Computed values

Within DFT-PBEsol, Ru4PtGa5 (space group P4/mmm) is found to have a C33 of 324.3 GPa, a C44 of 92.15 GPa, a ν (Hill average) of 0.334, a longitudinal sound speed in the polycrystalline material of 5.338 km/s, a S-wave velocity of the polycrystalline material of 2.663 km/s and an elastic-constant Debye temperature TD of 372.9 K. PbZn4S3Se2 (space group Imm2) was studied in DFT-r2SCAN (remark: doubtful), where its orientationally averaged effective hole mass (harmonic average) equals 0.403 m0. Within PET-MAD-S 1.6 (machine-learned potential), CsMg2Cd2As3 (space group Pmmm) (remark: without LO-TO splitting) is found to have a maximum zone-center phonon frequency (no LO-TO splitting) of 268 cm-1. Ag5Li3 (space group P4/mmm) (at 9 GPa) was studied in DFT-r2SCAN, where its density of states within about 0.2 eV of the Fermi energy equals 0.307 states/eV per atom. CF2OS (space group P21/c) (biaxial ε∥ = -2.25%, (010) plane) was studied in rVV10, where its E_strain equals 1.385 meV per atom and its mean biaxial stress (tension positive) equals -0.701 GPa. Within PET-OMat-S (machine-learned potential), Hf2PdSb3 (space group P-4m2) is found to have a Voigt–Reuss–Hill shear modulus of 33.51 GPa, a VRH-averaged elastic modulus E of 89.93 GPa, a C11 of 114.8 GPa, a C12 of 98.09 GPa, a C13 of 67.18 GPa and a C33 of 160.2 GPa. WMg6 (space group Fm-3m) was studied in DFT-HSE06, where its ΔEf equals 0.36 eV/atom. AuCu2GaS4 (space group I-42m) (+2% biaxial strain in the (001) plane) was studied in MS2, where its density of states within about 0.2 eV of the Fermi energy equals 0.635 states/eV per atom.